First-principles data

Ni₂CuBe₂Si in P3̄m1 | phonons alone in r²SCAN, at 300 K | electron MFP at room temperature from r²SCAN: 10.8 nm
LuCuAl in P6̄2m | phonons alone in r²SCAN, at 300 K | electron MFP at room temperature from r²SCAN: 6.6 nm
Ni₄Be₂H in P4/mmm | phonons alone in r²SCAN, at 300 K | electron MFP at room temperature from r²SCAN: 17.0 nm
L12 Mg₃In in Pm3̄m | phonons alone in r²SCAN, at 300 K | electron MFP at room temperature from r²SCAN: 16.6 nm
PdBe₄Zn in F4̄3m | phonons alone in r²SCAN, at 300 K | electron MFP at room temperature from r²SCAN: 18.3 nm
Li₃Pd₂Ag in P3̄m1 | phonons alone in r²SCAN, at 300 K | electron MFP at room temperature from r²SCAN: 28.3 nm
BaInSn in P6̄m2 | phonons alone in r²SCAN, at 300 K | electron MFP at room temperature from r²SCAN: 4.3 nm
Ba₂P in R3̄m | phonons alone in r²SCAN, at 300 K | electron MFP at room temperature from r²SCAN: 29.1 nm